First-principles data

monoclinic HfO2, Si_Hf-Nb_Hf pair, charge -2, spin 1/2, about C1 symmetry, nucleus: Hf with 7 O at 2.04 to 2.23 Å, 5.21 Å from the atom with the most spin
functional: DD-PBE0 on HSE06 geometries
remark: hardly checked against measurements for such a metal; may be spin-contaminated; the isotropic part lacks core polarization
A_iso(¹⁷⁷Hf): -14.9 MHz
axial part (A∥ − A_iso)/2 of the ¹⁷⁷Hf hyperfine tensor: -0.94 MHz